Simulation summary

Q: What does r²SCAN give for Li substituting for Mg in BaMgAg in Pnma (1 in 8)?
A: The substitution energy E_sub is 0.05 eV.

Q: What does r²SCAN give for the (100) surface of LaCoO3 in Pnma (8.0 Å film)?
A: The surface energy per unit area is 1.27 J/m².

Task: estimate the DFT-LDA result for Sn4GeSi9 in Cm.
Answer: density of states within about 0.4 eV of the Fermi energy 0.175 states/eV per atom

Q: What does HSE06+D3(BJ) give for a neutral S vacancy in Pt3TeSSe4 in P3m1 (36-atom cell)?
A: The density of states within about 0.4 eV of the Fermi energy is 0.167 states/eV per atom.

Task: estimate the HISS result for the Sn3GaSc2 (001) surface in I4_1/amd (22.6 Å film).
Answer: density of states within about 0.2 eV of the Fermi energy 0.409 states/eV per atom

Q: What does GGA-PBEsol give for the (100) surface of Pd5Ni7 in C2/m (17.5 Å film)?
A: The net magnetic moment μ is 0.56 μB/atom.

Q: What does HSE give for a neutral Ba vacancy (site 1 of 2) in Ta2ZrBa3O9 in P4/mmm (30-atom cell)?
A: The density of states within about 0.4 eV of the Fermi energy is 0.154 states/eV per atom.

Q: What does GGA-PBEsol give for the (110) surface of RuIr8 in I4/mmm (5.7 Å film)?
A: The surface energy per unit area is 3.28 J/m².

Task: estimate the GGA-PBEsol result for a Fe-for-Ga substitution (next to 1 In, 1 S and 2 Se) in a sheet of Ga3InSe3S (1 in 12).
Answer: total spin magnetic moment of the cell 3 μB and maximum atom-resolved spin moment 2.558 μB

Q: What does DFT-LDA give for the ZnPd2Mg (110) surface in P4/mmm (4.2 Å film) (remark: doubtful)?
A: The density of states within about 0.2 eV of the Fermi energy is 0.487 states/eV per atom.

Q: What does r²SCAN give for a Ge-for-Sn substitution in SnSrO3 in Imma (1 in 6)?
A: The lattice parameter along the a axis is 5.665 Å, the unit-cell edge length b is 7.982 Å, the lattice parameter c is 5.706 Å, the average of the 6 shortest interatomic distances from the doping site is 1.932 Å and the change in cell volume per atom is -2.737 %.

Task: estimate the PET-OMAD-S (machine-learned potential) result for a P-for-Te substitution (next to 2 Be and 2 Zn) in Zn3BeTe4 in P-4m2 (1 in 16).
Answer: substitution energy E_sub 0.73 eV